At the TASK on r2SCAN+rVV10 geometries level, 2H-MoTe2 (P63/mmc) with As on 1% of the Te sites (2.6×10²⁰ cm⁻³) (bulk layered crystal, periodic array of neutral dopants, at the undoped r2SCAN+rVV10 lattice, no spin-orbit coupling) (remark: not checked against measurements) shows a magnetic moment per dopant of 0.15 μB, a magnetic moment on As of 0.01 μB and a magnetic moment on As's neighbors of 0.05 μB.
According to DFT (r2SCAN), Cd impurity in tetragonal N1 Ti2 [P4_2/mnm] (element-rich limits at μ_i = μ_i(pure element) or where a vacancy formation energy reaches zero, other compounds neglected) (remark: not checked against measurements) has an equilibrium activation energy of diffusion as an interstitial, from its most stable site (Ti-rich) of 2.56 eV and an equilibrium activation energy of diffusion as an interstitial, from its most stable site (N-rich) of 4.76 eV.
At the LAK on r2SCAN geometries level, an H atom (neighbours Zn at 1.89 Å (which has 3 O), In at 2.12 Å (4 O), In at 2.16 Å (4 O), In at 2.17 Å (5 O); nearest O at 2.60 and 2.63 Å) at an O vacancy holding one H (charge 0; as H on metal; the missing O was bonded to 3 In and 1 Zn; nearest metals Zn at 1.8 Å, In at 1.9 Å, In at 2.3 Å, In at 2.3 Å and Ga at 3.5 Å) in InGaZnO4 with an amorphous structure (remark: not checked against measurements; a learned potential made the glass; it may ionize in a larger cell; this form is never the stable one in HSE06) shows an isotropic ¹H hyperfine coupling of 108 MHz, a principal ¹H hyperfine value (smallest in size) of 100 MHz, a principal ¹H hyperfine value (middle in size) of 104 MHz and a principal ¹H hyperfine value (largest in size) of 121 MHz.
According to HISS, O vacancy in amorphous In–Ga–O with a cation ratio In:Ga of 2:1 (180-atom supercell, sample 1, E_F at the CBM, referenced to ½O2) (remark: a learned potential made the glass; not checked against measurements) has a formation energy at the most stable site (charge +2) of 2.23 eV.
At the r2SCAN on HSE06 geometries level, B on Al's site next to Y on Al's site in wurtzite AlN [P63mc] (charge -1, spin 1/2, about Cs symmetry, nucleus: B with 3 N at 1.52 to 1.59 Å and 2 Al at 2.38 to 2.39 Å, part of the defect and with the most spin) shows a quadrupole coupling eQVzz/h of ¹¹B of -0.34 MHz and a net spin on the atom (in its Voronoi cell) of 0.433 electrons.
According to HSE06-D3(BJ)//r2SCAN+rVV10, the etch reaction GaF3(s) + 3 Hacnac(g) → Ga(acnac)3(g) + 3 HF(g) (acnac = 4-iminopent-2-en-2-olate) of GaF3 bulk [R-3c] (remark: only r2SCAN+rVV10 has a lab check's verdict) has an overall reaction energy per atom removed of 1.78 eV.
According to RPBE on rescaled r2SCAN geometries, (111) cleavage with V replacing Rh atoms at the fracture plane in cubic Rh [Fm-3m] (V coverage 4.0 atoms nm⁻² or 1 per 4 primitive 1×1 cells, no net cell charge, cleavage through a 2.19 Å interlayer gap) (remark: not checked against measurements; may be of another magnetic state) has a change in the rigid work of separation per V atom (from the pure crystal's) of 0.62 eV, a peak traction (in rigid separation, estimated at r2SCAN's peak opening) of 31.4 GPa and a relative change in the peak traction (from the pure crystal's, estimated at r2SCAN's peak opening) of 5.3 %.
At the rev-vdW-DF2 level, CH3F* → CH3* + F* on Al/Cu-terminated η2-CuAl(001) (axes b < c < a) (remark: not checked against measurements) shows a reaction energy (each species adsorbed separately) of -2.66 eV.
According to DFT (r2SCAN), gold-vacancy-assisted migration of gold-site magnesium in face-centered cubic Au (path: the lowest for long-range travel) has a migration barrier of 0.50 eV.
According to rev-vdW-DF2, an ordered monolayer of the thiol C18H38S (R-SH → RS* + ½ H2, R = octadecyl) on bare (110)-oriented copper surface (5.58 molecules per square nanometre, with 1 in the computational cell) (remark: this kind of calculation missed its lab check; without the metal adatoms that real thiolates bind; such tilts were far too large) has a tilt of the tails from the surface normal of 22 degrees.
At the RPBE//rev-vdW-DF2 level, the reaction Ru(dmpd)2* → Ru(CH3C(CH2)CHC(CH2)CH2)(dmpd)* + H* on Ru(10-15) precovered with 11.8 H per nm² (1.69 nm² cell, dmpd: 2,4-dimethylpentadienyl) (remark: an adsorbed state may be short-lived; the reactant is unbound in this method, so this means little) shows an activation barrier from the adsorbed reactant of 0.89 eV.
According to r2SCAN-D4//rev-vdW-DF2, the sublimation Al2(CH2SiMe3)4(OiPr)2(s) → Al2(CH2SiMe3)4(OiPr)2(g) (CH2SiMe3 has SMILES C[Si](C)(C)[CH2-]) (molecular crystal, sp. gr. P-1, Z(primitive) = 2, assumed isotypic with the In analogue) (remark: the same calculation in rev-vdW-DF2 missed its lab check on differences between like compounds) has a static sublimation energy (no vibrations) of 136.1 kJ/mol, a sublimation enthalpy at 298 K (estimated as the static energy minus 2RT) of 131.1 kJ/mol and a D4 dispersion part of the static sublimation energy of 102.7 kJ/mol.